First-principles data

## Ga4Al2As3P3 in P3m1
PET-OMAD-S (machine-learned potential) results
wavenumber of the lowest-lying optical phonon at the Brillouin zone centre (negative if imaginary): 40.48 cm⁻¹